Computed values

With r2SCAN+U, we obtain for Mg₃₀CuCaO₃₂ (space group No. 123) a largest atomic moment of 0.71 μB, a magnetisation of 0.00 T and a lead of parallel spins over the best other order of -2 meV per magnetic atom.